compound & space group & system & functional & remark & ionization energy (IE) calculated with a semilocal XC functional [eV] & electron affinity at the semilocal level [eV] \\
\hline
NiReAsO7 & P-3 & (0001) surface & r2SCAN+U+rVV10 & - & 9.22 & 5.73 \\
(010)-oriented Ga6SbIO14F2 surface & C2/m & - & r2SCAN+rVV10 & - & 8.20 & 7.13 \\
LiVMoO6 & P2/m & (201) surface & r²SCAN & about 1.4 eV less on a face of like energy; the crystal distorts in a learned potential & 8.44 & 5.84 \\
(112)-oriented potassium silicide surface & I41/acd & - & r2SCAN+rVV10 & - & 2.46 & 0.95 \\
V2W2O11 & C2/m & (001) surface & r2SCAN+rVV10 & - & 8.28 & 6.90 \\
MgNiF6 & R-3 & (01-12) surface & r2SCAN+rVV10 & - & 10.23 & 8.07 \\
(0001)-oriented La2SiF2 surface & P-3m1 & - & r2SCAN+rVV10 & - & 2.52 & 2.24 \\
(01-12)-oriented WTeO6 surface & R-3 & - & r2SCAN+U+rVV10 & about 0.5 eV more on a face of like energy & 8.77 & 6.20 \\
(0001)-oriented PdCd7Cl12F6 surface & P312 & - & r2SCAN+rVV10 & - & 8.09 & 6.12 \\
(101)-oriented AlCd2Mg2LiTe6 surface & C222 & - & r2SCAN+rVV10 & - & 5.87 & 3.54 \\
Ta4Mo2Re2O23 & R32 & (0001) surface & r2SCAN+rVV10 & the crystal distorts in a learned potential & 8.90 & 7.29 \\
(01-12)-oriented Tm2LiPS2 surface & P-3m1 & against: TiO2 & r²SCAN & 4f levels left out & 4.68 & 3.75 \\